Calculated properties

melilite-type Sr₂ZnGe₂OS₆
functional: r2SCAN
electron density of states mass: 0.30 m_e
effective density of conduction states at 300 K: 4.2e+18 per cm³
distance to the next conduction band: 0.37 eV
hole mass: 2.3 m_e
hole density of states mass: 5.3 m_e
effective density of valence states at 300 K: 3e+20 per cm³

Li₂TlInCl₆ in R3̄, No. 148
functional: r²SCAN+rVV10
electrons per atom (filled shells, Tl 6s): 2.0
band centre from the valence band top (filled shells, Tl 6s): -2.62 eV
electrons per atom (filled shells, Tl 6p): 0.6
electrons per atom (filled shells, In 5s): 0.8
band centre from the valence band top (filled shells, In 5s): -6.14 eV
electrons per atom (filled shells, In 5p): 1.4

MgHfIrPt in I4̄m2, No. 119
functional: r2SCAN
wavelength (dip in reflectance): 400 nm
reflectance (dip in reflectance): 40 %

SrN₂I₂ in C2/m, No. 12
functional: r²SCAN+rVV10
field gradient Vzz (Sr): 0.88 ×10²¹ V/m²
field gradient's asymmetry (Sr): 0.10
quadrupole coupling size (Sr): 6.52 MHz
highest NQR line (Sr): 1.09 MHz
field gradient Vzz (N): -11.5 ×10²¹ V/m²
field gradient's asymmetry (N): 0.00